DFT results

α-cristobalite SiO2(101) with 4.9 single silanols per nm², surface O atom (bonded to Si, and to Ge of the adsorbate; 0.1 Å above the adsorbate-free surface's top heavy atom) beside the adsorbed product of the step O-Ge(OMe)3* + Sb(SiMe3)3 → O-Ge(OMe)2(Sb(SiMe3)2)* + SiMe3(OMe) (earlier: Ge(OMe)4 binds at O-H and loses OMe as MeOH), coverage 0.61 per nm²
functional: r2SCAN+rVV10
remark: the product may have lower forms
bond length O-Si: 1.61 Å
bond length O-Ge (to the adsorbate): 1.77 Å